At the r2SCAN+rVV10 level, the etch step (*N)3SiF + CHF3(g) → (*N)2SiF2 + *N(CHF2) (CHF3 breaking the Si-N back bond) on amorphous Si3N4 with 4.3 F and 4.3 NH per nm² (at the Si that starts bonded to F at 1.58, N at 1.73, N at 1.77 and N at 1.80 Å, whose 1.73 Å bond breaks, 1.16 nm² cell) (remark: its edge-sharing tetrahedra may be unusually reactive; one patch of a glass that a learned potential made; one site of one small amorphous model; the surface is metastable, as it has a lower form) shows a vibrational zero-point correction to the product energy with respect to the infinitely separated reactants of 0.04 eV.

At the r2SCAN+rVV10 level, one N2 molecule in H-containing amorphous SiOCN (11 at.% H, simulated as Si40O40N18C10H14) (at one cell's bottleneck, in a ring of 8 Si, 1 C, 2 N and 5 O atoms, centred 2.14 Å from the nearest atom of the undisturbed glass, closest contact N to H 2.38 Å, at the transition state) (remark: the glass is a bond-switching model; for the intact gas, which may also react with the glass) shows a largest harmonic wavenumber of the guest species with the host immobilized of 2480 cm-1, a 2nd highest harmonic normal-mode frequency of the gas species with the glass network fixed of 230 cm-1, an ω_harm of the guest (3rd highest mode, fixed host) of 210 cm-1, a 4th highest harmonic vibrational wavenumber of the guest in the rigid glass of 180 cm-1 and a 5th highest harmonic vibrational wavenumber of the guest in the rigid glass of 150 cm-1.

At the r2SCAN level, the 13 O atoms (those within 4 Å of the defect) at an O vacancy (charge 0; the missing O was bonded to 2 In and 2 Zn; nearest metals Zn at 1.7 Å, In at 1.7 Å, In at 2.3 Å, Zn at 3.0 Å and Ga at 3.5 Å) in amorphous 1:1:2 indium-gallium-zinc oxide (remark: not checked against measurements; a learned potential made the glass; the structure isn't a minimum in HSE06) shows an average initial-state O 1s BE shift vs. the same atoms in the defect-free cell of -0.02 eV.

According to r2SCAN, the C–N complex (CO–NO) in baddeleyite-type hafnium dioxide (charge +3, at a 3-fold site of O, C1 symmetry, atom: the defect's C, with 1 N and 2 Hf as neighbours) has an on-site IFC along the stiffest principal axis (rest of the lattice fixed) of 104.7 eV/Å², a middle eigenvalue of the on-site force-constant matrix with all other atoms held fixed of 8.70 eV/Å² and an on-site force constant along the softest direction (all other atoms fixed) of 4.22 eV/Å².

According to r2SCAN, B-doped 3C-SiC (F-43m) with 3.12% of the C sites substituted (1.5×10²¹ cm⁻³) (periodic dopants in charge state q = 0, undoped lattice parameters from r2SCAN, w/o SOC) (remark: the same calculation in HSE06 missed its lab check; the mass is rough, as the band is strongly mixed) has an optical effective mass of the valence-band holes of 0.730 m0 and an unscreened plasma energy ħω_p of 1.69 eV.

According to r2SCAN+rVV10, the reaction Ti-O + NH3 → Ti-NH2 + H-O of one molecule with one Ti-O bond in amorphous TiO2 (at one 1.79 Å bond picked for a low product, with the attacked Ti bonded to 5 O, and the leaving O to 2 Ti at an angle of 138° to the bond, with the molecule beside it, before it reacts) (remark: a learned potential made the glass; other bonds change too) has a separation between the Ti under attack and the departing O of 1.80 Å, a Ti–N distance (attacked atom to the molecule's N) of 2.17 Å, a r(N_mol···H_transferred) of 1.02 Å and a distance between the leaving-group oxygen and the transferring hydrogen of 3.61 Å.

At the r2SCAN level, an O atom (bonded to 2 In, 1 Ga and 1 Zn; 2.59 Å from the defect) at an O vacancy holding two H (charge 0; as two H on metals; the missing O was bonded to 2 In and 2 Zn; nearest metals In at 1.9 Å, In at 2.2 Å, Zn at 2.3 Å, Zn at 2.3 Å and Ga at 3.4 Å) in amorphous InGaZnO4 of low density (5.24 g/cm³) (remark: such values missed their lab check; a learned potential made the glass) shows a ¹⁷O quadrupolar coupling constant C_Q of 2.20 MHz and an EFG tensor asymmetry of 0.52.

According to transition-state theory on ωB97M-V//r2SCAN+rVV10, the reaction O-H* + SiMe3(NMe2) → O-SiMe3* + HNMe2 (SiMe3(NMe2) = (dimethylamino)trimethylsilane) on a-SiO2 in the dried state (surface concentration of free OH: 1.4/nm²) with Si sites that are strained and exposed (1.45 nm² supercell, gas pressure 10 Pa) (remark: r2SCAN+rVV10 missed its lab check on sticking probabilities; one patch of a glass that a learned potential made; the slab has a lower form; with estimated vibrations) has a log10 of the net rate per site in s⁻¹ at 150 °C, ignoring competing reactions of -2.5, a log10 of the net rate per site in s⁻¹ at 250 °C, ignoring competing reactions of 0.8, a log10 of the net rate per site in s⁻¹ at 350 °C, ignoring competing reactions of 1.8 and a log10 of the net rate per site in s⁻¹ at 450 °C, ignoring competing reactions of 1.5.

At the LAK on r2SCAN geometries level, an In atom (bonded to 5 O; 3.95 Å from the defect) at an O vacancy (charge 0; the missing O was bonded to 1 In, 1 Ga and 1 Zn; nearest metals In at 1.4 Å, Zn at 1.9 Å, Zn at 2.7 Å, Ga at 3.1 Å and In at 3.4 Å) in amorphous 4:2:3 indium-gallium-zinc oxide (remark: such values missed their lab check, which had only other elements; a learned potential made the glass) shows a C_Q (e²qQ/h) of ¹¹⁵In of 145 MHz.

According to r2SCAN+rVV10, WO2Cl2 adsorbed on hydroxylated α-Al2O3(0001), with 15.3 bridging OH per nm² (coverage 0.73 per nm², intact) (remark: a bond of the surface opens) has a q_ads (Bader, net) of -0.18 e and a vacuum level shift ΔE_vac due to adsorption of 1.21 eV.

According to transition-state theory on PBEsol with r2SCAN+rVV10's prefactor, an isolated Mo adatom on Mo-doped Ru(0001) (25% substitution in the first layer) (remark: not checked against measurements; the added element's arrangement is assumed) has a per-path rate constant for hopping in the lowest-barrier direction at 25 °C of 0.00010 s⁻¹, a per-path rate constant for hopping in the lowest-barrier direction at 100 °C of 0.22 s⁻¹, a per-path rate constant for hopping in the lowest-barrier direction at 250 °C of 1400 s⁻¹ and a per-path rate constant for hopping in the lowest-barrier direction at 400 °C of 170000 s⁻¹.

According to r2SCAN+rVV10, an O vacancy near the interface of HfO2/SiO2 on Si(001) (model 2) (0.8 Å into the amorphous SiO2 from interface 1, the upper (001) face of Si against SiO2, total charge 0, reaction: Si-Si + H2O → Si-OH + H-Si) (remark: one path at one site in one model; not checked against measurements) has an energy change from the isolated neutral site and gaseous H2O to the initial state of -0.41 eV, a relative energy of the transition state (zero: separated neutral site and H2O gas molecule) of 0.66 eV and a ΔEFS vs. neutral site + H2O(g) of -2.10 eV.

At the RPBE//r2SCAN+rVV10 level, the reaction phenol → C6H5O* + H* (by C-H scission) on Cu (111), bare (cell footprint 0.88 nm²) (remark: r2SCAN+rVV10 missed its lab check on barriers) shows an activation energy from the adsorbed state of 1.32 eV and a TS energy relative to separated reactants of 1.96 eV.

According to r2SCAN, an isolated Ti adatom on C49-type TiSi2(021) with Si termination (non-reconstructed surface) (remark: this method missed its lab check on pure metals' adatoms; a lower path may exist; uses lower magnetic states in which it wasn't relaxed; another, rearranged cut of this plane is lower; this ideal face wouldn't be stable in equilibrium) has a hopping barrier across [100] of 1.70 eV and an Ea of diffusion ⊥ [100], formation energy included, stoichiometric crystal at 300 °C of 3.15 eV.

At the PBE0-D3(BJ)/SMD//B3LYP-D4 level, the aqueous cleavage of the Ge-O bond of Ge(GeH3)3-OGeH3 (a cluster model of germanium's native oxide) by OH⁻ (3 additional explicit H₂O, etchant at 1 mol L⁻¹, associative reaction path) (remark: this method missed its lab check; the change with temperature is unreliable; rough, as its top isn't a saddle) shows a base-10 logarithm of the per-bond Eyring rate in s⁻¹ at 80 °C and an etchant concentration of 1 mol L⁻¹ of 5.5.

According to a collision-limit estimate on r2SCAN-D4//PBE0-D3(BJ), the gas-phase reaction HfEt3 → HfEt2 + Et (remark: not checked against measurements) has a log10 k∞ (s⁻¹), upper bound, 200 °C of -11.1, a log10 k∞ (s⁻¹), upper bound, 300 °C of -5.8 and a log10 k∞ (s⁻¹), upper bound, 400 °C of -2.1.

At the RPBE level, Mn substituting for Cu at the coincidence interface of Al-terminated θ-CuAl2(001) with O-terminated α-quartz SiO2(0001) (one impurity atom per 1.08 nm², near-coincidence match of 3:5 surface cells, in-plane rotation 15°, misfit accommodated by straining SiO2 3.5% and -0.4%) (remark: the same calculation in r2SCAN missed its lab check; an idealized interface, with no sites tried inside the SiO2; the partner has distorted; the conductor would break within itself first; the fracture surfaces are metastable; the bare oxygen-rich face may have a lower form) shows an effect of solute on work of separation, per solute atom, Rice-Wang (positive = cohesion-enhancing, negative = embrittling), CuAl2-side fracture surface carrying the solute of 0.19 eV.

According to r2SCAN ΔSCF, F on O's site next to a vacancy of O in monoclinic ZrO2 in P21/c (charge +1, on the O site with 4 Zr at 2.15 to 2.27 Å and the O site with 3 Zr at 2.05 to 2.16 Å, atom: F with 3 Zr at 2.17 to 2.30 Å and 6 O at 2.50 to 2.80 Å, part of the defect) (remark: such values missed their lab check, which had only other elements) has a F 1s binding energy minus that of fluorine substituting for oxygen in charge state +1 of -0.09 eV, an initial-state contribution to the F 1s core-level shift relative to substitutional F on the O site in charge state +1 of -0.03 eV and a F 1s XPS shift due to final-state effects (referenced to fluorine substituting for oxygen in the +1 charge state) of -0.06 eV.

At the r2SCAN level, Si (Fd-3m) with Sb on 0.781% of the Si sites (3.9×10²⁰ cm⁻³) (periodic array of neutral dopants, at the undoped r2SCAN lattice, no spin-orbit coupling) (remark: not checked against measurements) shows a ΔE_VBM (doped minus undoped, host cores aligned) of -0.021 eV, a Bloch character retained by the valence band edge of 100 %, a Sb contribution to the valence band maximum of 1.4 %, a CBM energy of the doped crystal relative to the pristine CBM, after alignment at the host cores of -0.034 eV, a retained spectral weight at the conduction band minimum (CBM) of 99 % and an antimony character of the conduction band edge of 2.8 %.

At the r2SCAN ΔSCF on HSE06 geometries level, a Ga atom (bonded to 3 N at 1.98 to 2.01 Å and 1 Si at 2.52 Å; 0.0 Å from the defect's centre; 0.5 Å into the GaN from the interface at the Ga face (0001) of GaN) at a Ga dangling bond (backed by three N) (charge -1; 0.5 Å into the GaN from the interface at the Ga face (0001) of GaN) in a stack of Si3N4 on the polar faces of GaN (remark: atoms' shifts narrowly missed their lab check; one small model of the interface; the defect has rebonded away from its first site) shows a defect-induced shift in the Ga 2p binding energy of the same atom of -0.46 eV.

According to HSE06-D3(BJ)//r2SCAN+rVV10, the reaction BH* → B* + H* (decomposition of an adsorbed fragment; the group's H moves to a surface Ge atom that is two bonds from its site) bridging the two atoms of one dimer (Ge and Ge) on otherwise clean Ge(001)-2×1 (2.56 nm² cell) (remark: r2SCAN+rVV10 missed its lab check on barriers) has a barrier height of 1.92 eV and a reverse reaction barrier of 1.61 eV.

According to rev-vdW-DF2, splitting of chemisorbed SiH2F into adsorbed SiH2 and a fluorine adatom on Si-terminated Mo3Si(110) (remark: this method missed its lab check) has a reaction barrier measured from the adsorbed reactant of 0.36 eV.

At the ωB97M-V without VV10//ωB97X-D3(BJ) level, gaseous CoMe(CO) (name: carbonyl(methyl)cobalt) (remark: not checked against measurements) shows an average static electronic dipole polarizability of 8.88 Å3.

At the DLPNO-CCSD(T)/CBS//B3LYP-D4 plus ωB97M-V/SMD solvation level, Si–Si bond scission by HF2⁻ in water for the silicon model cluster SiH(OH)2–SiH3 (3 additional explicit H₂O, etchant at 1 mol L⁻¹, associative reaction path) (remark: this method missed its lab check; the change with temperature is unreliable) shows a base-10 logarithm of the per-bond Eyring rate in s⁻¹ at 80 °C and an etchant concentration of 1 mol L⁻¹ of 2.8.

At the LAK on r2SCAN geometries level, an O atom (bonded to 2 In and 1 Zn; 3.90 Å from the defect) at an O vacancy holding two H (charge +2; as one H on metal and a hydroxyl; the missing O was bonded to 1 In and 3 Zn; nearest metals Zn at 1.9 Å, Zn at 2.0 Å, Zn at 2.4 Å, In at 2.6 Å and Ga at 3.1 Å) in amorphous 1:1:4 indium-gallium-zinc oxide (remark: such values missed their lab check; a learned potential made the glass) shows a ¹⁷O quadrupolar coupling constant C_Q of 4.35 MHz.

According to ωB97M-V//ωB97X-D3(BJ), gaseous Te(NCO)2 (name: bis(isocyanato)tellurium) has a Te 5p character of the added electron's orbital in the geometry-optimised anion of 82 %, a N 2p character of the added electron's orbital in the geometry-optimised anion of 7 %, an O 2p character of the added electron's orbital in the geometry-optimised anion of 6 % and a root-mean-square (RMS) radius of the orbital occupied by the extra electron in the geometry-optimized anion of 2.1 Å.

According to rev-vdW-DF2, NH2* on Ir(111) at an EtCp precoverage of 1.2 nm⁻² (1.61 nm² of surface per periodic cell) (remark: this method missed its lab check on clean surfaces; the clean surface's cell may differ in width) has a change in adsorption energy relative to the clean surface (positive = weaker binding) of 0.21 eV.

According to RPBE//rev-vdW-DF2, C40 tantalum disilicide in #181 has a heat of formation of -0.45 eV atom⁻¹. When TaSi2 (P6422) is measured, the formation enthalpy is -27.9 kcal/mol (298 K).

At the PBEsol level, wz-GaN:Ca,Ta with 25% Ca and 12.5% Ta as percentages of all cation sites (σ = 0, single SQS configuration, Ga30Ca12Ta6N48) (remark: not checked against measurements) shows an a of 3.357 Å and a c-axis length of 5.401 Å.

According to r2SCAN, Ta at the C position (TaC) in 4H-silicon carbide (substitutional site 2a, coordination number 4 with Si ligands, mean bond length at the site 1.89 Å) (remark: the spin is unsure) has a no. of unpaired electrons for defect charge +2 of 1, a no. of unpaired electrons for defect charge +1 of 0.0, a no. of unpaired electrons for defect charge 0 of 1, a no. of unpaired electrons for defect charge -1 of 0.0 and a Ta local moment for q = +2 (PAW sphere) of 0.54 Bohr magnetons.

According to ωB97M-V//ωB97X-D3(BJ), the I⁻ + ReI2 dissociation channel of isolated ReI3⁻ (remark: not checked against measurements) has a dissociation energy (T = 0 K) of 2.14 eV.

According to rev-vdW-DF2, the reaction MoO2(acac)* → MoO(acac)* + O* on Mo(321) (acac: acetylacetonate) (remark: this method missed its lab check) has a reaction barrier measured from the adsorbed reactant of 0.28 eV.